{"compound": "Na2AuSn3", "space_group": "P6_3/mmc", "system": "r2SCAN structure", "method": "HSE06 + Boltzmann transport with a constant mean free path", "remark": "the same calculation in r2SCAN missed its lab check; the mean Hall coefficient's sign depends on the scattering that is assumed", "weak-field ordinary Hall coefficient at 295 K with the magnetic field along the a axis [×10⁻¹⁰ m³/C]": -9.38, "RH (ordinary, B → 0, B ∥ c, T = 295 K, negative if electron-like) [×10⁻¹⁰ m³/C]": 9.17, "ordinary RH at 295 K (low-field limit, directional average, negative if electron-like) [×10⁻¹⁰ m³/C]": -3.20}